Formula, Symmetry, Functional, Intensity reflection coefficient at 450 nm [%], Intensity reflection coefficient at 550 nm [%], Intensity reflection coefficient at 633 nm [%], Intensity reflection coefficient at 650 nm [%]
tetragonal MgRu₄Sn₆, "I4̄2m, no. 121", r²SCAN, 47, 41, 40, 41
tetragonal Y₂FeGaC, "P4/mmm, no. 123", r²SCAN, 48, 50, 50, 49
cubic BaCa₃Cu, "Pm3̄m, no. 221", r²SCAN, 59, 50, 59, 61
rhombohedral YPd₄GaAl₂, "R3̄m, no. 166", r²SCAN, 41, 63, 75, 76